Computed values

Crystal, Symmetry, Functional, Result
WNiPt₃, No. 15, r2SCAN, unscreened Drude plasma energy 3.37 eV; smallest principal value of unscreened ħω_p 2.71 eV; solar absorptance of an opaque sample 36 %; T_lum (film thickness 10 nm) 10 %; spectral width of the hyperbolic regime 0.00 eV; ⟨ε2^inter⟩ (800–2500 nm) 51
Mg₄In₃Sn, No. 51, r2SCAN, "plasma frequency 7.11 eV; root-mean-square Fermi velocity 10.6 ×10⁵ m/s; figure of merit ρ0λ 11.0 ×10⁻¹⁶ Ω m²; ħω_p,min 6.45 eV; maximum plasma frequency 7.49 eV; ρλ product along the best axis 10.3 ×10⁻¹⁶ Ω m²"
Ca₄SbAsO, No. 107, r2SCAN, zz component of the Sb electric-field-gradient tensor in its principal axis system -1.75 ×10²¹ V/m²; EFG asymmetry (Sb) 0.00; absolute value of the nuclear quadrupole coupling constant of antimony 22.9 MHz; highest pure quadrupole resonance frequency of antimony 6.87 MHz; zz component of the As electric-field-gradient tensor in its principal axis system -2.93 ×10²¹ V/m²; EFG asymmetry (As) 0.00
MgPd₃Zn₂, No. 123, r2SCAN, "absorption cross section per particle volume (C_abs/V) for a small sphere immersed in water, 400 to 700 nm 26 μm²/μm³; absorption cross section per particle volume (C_abs/V) for a small sphere immersed in water, 700 to 1350 nm 4.8 μm²/μm³"
Ca2Ni2Sn, Immm, r2SCAN, reflectance at a wavelength of 450 nm 46 %; reflectance at a wavelength of 550 nm 51 %; reflectance at a wavelength of 633 nm 55 %; reflectance at a wavelength of 650 nm 56 %
Y₃Ir₂Ga₉, No. 71, r2SCAN, ⟨ε2^inter⟩ (800–2500 nm) 28
NaCrVO₅, No. 15, HSE06, theoretical VBM–CBM gap 1.5 eV
La12Cu10O31, C2, r2SCAN, cell volume per atom 14 Å3/atom